Calculated properties

formula; system; functional; remark; result
M-phase (P21/c) Hf₀.₅Zr₀.₅O₂ (001) film with 6 layers of metal ions and vacuum on both sides; Hf and Zr alternate layer by layer, nitrogen incorporated on each face as 1 × (2 N for 3 O) per 27 Å²; r2SCAN+rVV10; "not checked against measurements; the k-mesh can miss a band edge"; "ionization energy of the surface with the higher vacuum level 6.55 eV; ionisation energy I measured to the lower of the slab's two vacuum levels 6.48 eV; electron affinity of the surface with the higher vacuum level 3.48 eV; electron affinity Eea of the termination with the lower vacuum energy 3.41 eV; computed bandgap energy (counting any surface states) 3.07 eV"
a free-standing (011) film of 12 cation layers cut from polar orthorhombic (Pca21) HfO2; polar axis c, 1×2 cell, with 1 × (O²⁻ added on the positive face and O²⁻ taken off on the negative face) per 74 Å² cell; r2SCAN+rVV10; "the same calculation in HSE06 missed its lab check; the k-mesh can miss a band edge"; "ionization energy from the bulk VBM at the positive polar surface 6.45 eV; bulk-referenced IP on the negative side of the polarization 6.47 eV"
M-phase (P21/c) ZrO₂ (1̄01) film with 8 layers of metal ions and vacuum on both sides; 35 Å² surface cell, each side modified by 1 × (−3 O, +2 N); one-shot HSE06 on r2SCAN+rVV10 orbitals and geometries; "this method missed its lab check; the k-mesh can miss a band edge"; IP (bulk VBM, average of both sides) 7.65 eV